DFT results

* an O vacancy with added Cl near the interface of amorphous SiO2 on amorphous InGaZnO4 (model 2), 1.2 Å into the amorphous InGaZnO4 from interface 1: r2SCAN meta-GGA (remark: one site in one model; the defect moves or rebonds away from this site; a nearby site is lower; a lower structure may be missing; not checked against measurements) DFT reaction energy of passivation against Cl2 molecules, EF at mid-gap in amorphous InGaZnO4 (negative values exothermic) -1.93 eV, passivation reaction energy with HCl as source and 1/2 H2 as by-product, EF at mid-gap of amorphous InGaZnO4 (negative if exothermic) -0.96 eV
* an O vacancy with added Cl near the interface of amorphous Al2O3 on amorphous InGaZnO4, 0.6 Å into the amorphous Al2O3 from interface 1: HSE06 hybrid DFT (remark: one site in one model; a lower structure may be missing; not checked against measurements) DFT reaction energy of passivation against Cl2 molecules, EF at mid-gap in amorphous InGaZnO4 (negative values exothermic) 0.73 eV, passivation reaction energy with HCl as source and 1/2 H2 as by-product, EF at mid-gap of amorphous InGaZnO4 (negative if exothermic) 1.71 eV
* trivalent silicon center (three Si-Si back bonds) plus added chlorine near the (001) Si/HfO2 boundary, 0.7 Å deep in Si, interface 2, bottom Si(001)/HfO2 interface: r2SCAN meta-GGA (remark: one site in one model; the site was built around H, so may be tight; a lower structure may be missing; the passivant also bonds to other atoms; not checked against measurements) ΔE_pass (molecular Cl2 reference, EF at Si midgap, negative if exothermic) -2.42 eV, passivation reaction energy ΔEr (products minus reactants, HCl source, 1/2 H2 by-product, EF at mid-gap of Si) -1.45 eV
* V_O with added Cl near the a-HfO2/a-In3GaZn2O8 interface, 0.5 Å from interface 1 on the amorphous In3GaZn2O8 side: HISS (remark: one site in one model; a lower structure may be missing; not checked against measurements) DFT reaction energy of passivation against Cl2 molecules, EF at mid-gap in amorphous In3GaZn2O8 (negative values exothermic) -1.32 eV, passivation reaction energy with HCl as source and 1/2 H2 as by-product, EF at mid-gap of amorphous In3GaZn2O8 (negative if exothermic) -0.30 eV
* As dangling bond (backed by two Ga) with added Cl near the interface of Al2O3 on As-terminated GaAs(001), d = 0.7 Å into GaAs, interface 1: upper As-term. GaAs(001)/Al2O3: HISS (remark: one site in one model; the site was built around H, so may be tight; a lower structure may be missing; the passivant doesn't stay bonded at the defect; the defect moves or rebonds away from this site; not checked against measurements) defect passivation energy with a reservoir of Cl2 molecules and a mid-gap Fermi level in GaAs (negative for an exothermic reaction) -2.31 eV, passivation reaction energy (negative if exothermic) from HCl, releasing 1/2 H2 (Fermi level at mid-gap of GaAs) -1.30 eV
* an In dangling bond (backed by two As and one O) with added Cl near the interface of HfO2 on In-terminated InAs(001), 0.2 Å into the InAs from interface 1, the upper cation-terminated (001) face of InAs against HfO2: r2SCAN meta-GGA (remark: one site in one model; the site was built around H, so may be tight; a lower structure may be missing; the passivant also bonds to other atoms; not checked against measurements) defect passivation energy with a reservoir of Cl2 molecules and a mid-gap Fermi level in InAs (negative for an exothermic reaction) -1.54 eV, passivation reaction energy (negative if exothermic) from HCl, releasing 1/2 H2 (Fermi level at mid-gap of InAs) -0.57 eV
* Si dangling bond (backed by three Si) with added Cl near the interface of nitrided SiO2 on Si(001), 1.4 Å from interface 1 on the Si side: r2SCAN meta-GGA (remark: one site in one model; the site was built around H, so may be tight; a lower structure may be missing; not checked against measurements) ΔE_pass (molecular Cl2 reference, EF at Si midgap, negative if exothermic) -2.59 eV, passivation reaction energy ΔEr (products minus reactants, HCl source, 1/2 H2 by-product, EF at mid-gap of Si) -1.62 eV
* trivalent germanium center (three Ge-Ge back bonds) plus added chlorine near the (001) Ge/HfO2 boundary, 0.6 Å deep in Ge, interface 2, bottom Ge(001)/HfO2 interface: r2SCAN meta-GGA (remark: one site in one model; the site was built around H, so may be tight; a lower structure may be missing; the passivant also bonds to other atoms; includes a wider rearrangement of the stack; not checked against measurements) ΔE_pass (molecular Cl2 reference, EF at Ge midgap, negative if exothermic) -2.09 eV, passivation reaction energy ΔEr (products minus reactants, HCl source, 1/2 H2 by-product, EF at mid-gap of Ge) -1.12 eV
* V_O with added Cl near the a-Al2O3/a-InGa3Zn2O8 interface, 0.3 Å from interface 1 on the amorphous InGa3Zn2O8 side: r2SCAN meta-GGA (remark: one site in one model; includes a wider rearrangement of the stack; a lower structure may be missing; not checked against measurements) DFT reaction energy of passivation against Cl2 molecules, EF at mid-gap in amorphous InGa3Zn2O8 (negative values exothermic) -0.85 eV, passivation reaction energy with HCl as source and 1/2 H2 as by-product, EF at mid-gap of amorphous InGa3Zn2O8 (negative if exothermic) 0.11 eV